First-principles data

[r2SCAN+rVV10//rev-vdW-DF2] reaction Ru(cymene)(tmm)* + O* → Ru(cymene)* + CH2C(CH2)CH2O* on Ru(0001) precovered with 5.0 O per nm², 1.59 nm² cell, cymene: p-cymene, tmm: trimethylenemethane (remark: the same calculation in rev-vdW-DF2 missed its lab check on clean surfaces' barriers; a lower minimum lies just before the saddle; DFT didn't follow the whole path): activation barrier from the separately adsorbed reactants = 0.13 eV
[rev-vdW-DF2] the reaction Rh(EtCp)(cod)* + O* → Rh(cyclo[CH2CH2CHCHCH2CHCHCH])(EtCp)* + OH* on Rh(211) precovered with 7.9 O per nm², 1.78 nm² cell, cod: 1,5-cyclooctadiene (remark: this method missed its lab check on clean surfaces' barriers; the layer rearranges into a higher form than its reference, and a lower one may exist): activation barrier from the separately adsorbed reactants = 1.20 eV